First-principles data

Crystal  Symmetry  Case  Theory  Remark  Maximum zone-center phonon frequency (no LO-TO splitting) [cm⁻¹]
tetragonal PdCu3  I4/mmm  -  MACE-MPA-0 (machine-learned potential)  without LO-TO splitting  225
hexagonal Nb4GeC2Sb  P-6m2  -  DFT (PBEsol)  without LO-TO splitting  628
orthorhombic In4GaAsSb4  Imm2  biaxial ε∥ = +1.2%, (001) plane  PET-OMat-S (machine-learned potential)  without LO-TO splitting  191
tetragonal BeCdGe2As4  I-42m  -  r2SCAN meta-GGA  without LO-TO splitting  503
NbPtTl  F-43m  -  DFT (PBEsol)  without LO-TO splitting  180
chalcopyrite zinc tin antimonide  -  biaxial ε∥ = +0.75%, (110) plane  GAM  without LO-TO splitting  166
monoclinic ruthenium(VIII) oxide  C2/c  -  r2SCAN+D3(BJ)  without LO-TO splitting  992
Mo3Co3Al2  R32  at 12 GPa  DFT (PBEsol)  without LO-TO splitting  371